When Pm-3m AuZn(100) on Pnma Tl2BeF4(001) is calculated with r2SCAN+rVV10, the shortest nearest-neighbour distance across the interface is 1.98 angstrom and the interfacial dipole is 0.640 eV.